Rb2RuClBr5 in I4mm; PET-OMat-S (machine-learned potential) (remark: without LO-TO splitting); highest phonon wavenumber at q = 0 (without LO–TO splitting): 286 cm⁻¹
cesium rubidium vanadium nitride CsRbV2N4 in F-43m; DFT-r2SCAN (remark: without LO-TO splitting); highest phonon wavenumber at q = 0 (without LO–TO splitting): 1061 cm⁻¹
hafnium cadmium carbide Hf2CdC in R3m; DFT-PBEsol (remark: without LO-TO splitting); highest phonon wavenumber at q = 0 (without LO–TO splitting): 613 cm⁻¹
dinickel germanide (Ni2Ge) in P6_3/mmc, (11-20) biaxial strain, ε∥ = +1%, ε⊥ = 0; DFT-HSE06 (remark: without LO-TO splitting); highest phonon wavenumber at q = 0 (without LO–TO splitting): 290 cm⁻¹
tin selenide Sn2Se in P6_3/mmc; DFT-PBEsol (remark: without LO-TO splitting); highest phonon wavenumber at q = 0 (without LO–TO splitting): 145 cm⁻¹
intermetallic VRuFe4 in F-43m; DFT-PBEsol (remark: doubtful; without LO-TO splitting); highest phonon wavenumber at q = 0 (without LO–TO splitting): 404 cm⁻¹
Cs4SiGeS6 in Cm, at a pressure of 2 GPa; DFT-r2SCAN (remark: without LO-TO splitting); highest phonon wavenumber at q = 0 (without LO–TO splitting): 595 cm⁻¹
gold silver silicide Au2AgSi in R-3m; MACE-MPA-0 (machine-learned potential) (remark: doubtful: it relaxed to a cell whose proportions differ from the given one's by over 8%; without LO-TO splitting); highest phonon wavenumber at q = 0 (without LO–TO splitting): 272 cm⁻¹
MoRuAg in I4mm; PET-OMAD-S (machine-learned potential) (remark: without LO-TO splitting); highest phonon wavenumber at q = 0 (without LO–TO splitting): 236 cm⁻¹
Cr2Sn in I4/mmm; DFT-HSE06 (remark: without LO-TO splitting); highest phonon wavenumber at q = 0 (without LO–TO splitting): 387 cm⁻¹
intermetallic SrHgSn in P6_3mc, uniaxial strain ε = -1% along [0001]; DFT-r2SCAN (remark: without LO-TO splitting); highest phonon wavenumber at q = 0 (without LO–TO splitting): 138 cm⁻¹
cesium gold chloride Cs2AuCl in P4/mmm; BEEF-vdW (remark: without LO-TO splitting); highest phonon wavenumber at q = 0 (without LO–TO splitting): 96 cm⁻¹
Kr in Pm-3n, at 1.5 GPa; HSE06+D3 (remark: without LO-TO splitting); highest phonon wavenumber at q = 0 (without LO–TO splitting): 108 cm⁻¹
intermetallic ZrTaWMo in Pm; PET-OMat-S (machine-learned potential) (remark: without LO-TO splitting); highest phonon wavenumber at q = 0 (without LO–TO splitting): 209 cm⁻¹
lead cadmium telluride Pb4CdTe5 in I4/m; PET-OMat-S (machine-learned potential) (remark: without LO-TO splitting); highest phonon wavenumber at q = 0 (without LO–TO splitting): 101 cm⁻¹
Cd2MgS2Se in I-4m2, biaxially strained by +1.6% in the (001) plane; DFT-r2SCAN (remark: without LO-TO splitting); highest phonon wavenumber at q = 0 (without LO–TO splitting): 335 cm⁻¹
strontium calcium gallium arsenide SrCa2Ga2As4 in C2/m; DFT-PBEsol (remark: without LO-TO splitting); highest phonon wavenumber at q = 0 (without LO–TO splitting): 250 cm⁻¹
HfCrSi2C4 in P3m1, on the lattice of HfMoSi2C4; DFT-r2SCAN (remark: without LO-TO splitting); highest phonon wavenumber at q = 0 (without LO–TO splitting): 812 cm⁻¹
intermetallic TiIr in Pnma; DFT-HSE06 (remark: without LO-TO splitting); highest phonon wavenumber at q = 0 (without LO–TO splitting): 334 cm⁻¹
TlYSSe in P-6m2, uniaxial strain ε = -2.4% along [0001]; PET-MAD-S 1.6 (machine-learned potential) (remark: without LO-TO splitting); highest phonon wavenumber at q = 0 (without LO–TO splitting): 275 cm⁻¹
Cs2AgRhH6 in P-3m1; PET-OMAD-S (machine-learned potential) (remark: without LO-TO splitting); highest phonon wavenumber at q = 0 (without LO–TO splitting): 1830 cm⁻¹
InGaB2As4 in Amm2; DFT-HSE06 (remark: without LO-TO splitting); highest phonon wavenumber at q = 0 (without LO–TO splitting): 615 cm⁻¹
Cu2CdTiS2Te2 in Fmm2, at 2 GPa; MACE-MPA-0 (machine-learned potential) (remark: without LO-TO splitting); highest phonon wavenumber at q = 0 (without LO–TO splitting): 362 cm⁻¹
rubidium gold chloride Rb2AuCl in R-3m; DFT-PBEsol (remark: without LO-TO splitting); highest phonon wavenumber at q = 0 (without LO–TO splitting): 118 cm⁻¹